Simulation summary

Crystal, Symmetry, System, Theory, Remark, Result
Ga8TeSe7, P3m1, -, r2SCAN+D3(BJ), -, a 3.797 Å; cell length c 32.41 Å; calculated density 5.080 g cm⁻³; nearest-neighbor distance averaged over all atoms 2.456 Å; shortest bond length from Te to its first coordination sphere 2.589 Å; maximum first-shell Te–neighbour separation r_max 2.589 Å
Rh2Sn3Pb, #42, at 12 GPa, PET-MAD-S 1.6 (machine-learned potential), -, mean atomic volume 18.5 Å3/atom
Sn2Ta2O7, #12, -, DFT (r2SCAN), -, "orientationally averaged electronic relative permittivity εr,∞ 5.623; direction-averaged n(0) 2.371"
Zn3Se2O, #36, -, hybrid DFT (HSE06), doubtful: it includes the strain energy of another functional's geometry, ZnO–ZnSe mixing energy (P63mc endmembers as reference) 69.06 meV atom⁻¹
Ga2AlPAs2, #119, -, PET-MAD-S 1.6 (machine-learned potential), without LO-TO splitting, highest Γ-point phonon frequency 387 cm-1
In2Ga2AsP2Sb, #3, "+2% biaxial strain in the (100) plane, other dimensions held", DFT-PBEsol, -, energy difference ΔE with respect to the unstrained lattice 8.437 meV atom⁻¹; average in-plane stress (tensile positive) 2.549 GPa
Mg6LaTi, #123, -, DFT (LDA), not the ground state; doubtful, ΔHf 0.08 eV atom⁻¹
K2Sb2STe2Se, #1, -, r2SCAN+SOC, -, ΔHf -0.70 eV atom⁻¹